Computed values

- As2GeHf6 in #157, Ti replacing Hf (12-fold site), substituted fraction x = 1/18: DFT-PBEsol density of states within about 0.4 eV of the Fermi level 0.477 states/eV per atom
- Al3CNi9 in #123: vdW-DF-cx density of states within about 0.4 eV of the Fermi level 0.607 states/eV per atom
- A15 IrMo3, Pb replacing Ir, x_Pb = 12.5%: hybrid DFT (HSE06) density of states within about 0.4 eV of the Fermi level 0.812 states/eV per atom
- NiSi in #59, Co replacing Si, x_Co = 12.5%: DFT (r2SCAN) density of states within about 0.4 eV of the Fermi level 0.298 states/eV per atom, spin polarisation near the Fermi level -2.74 %, net spin moment of the cell 1.747 μB, largest spin moment on one atom 1.398 μB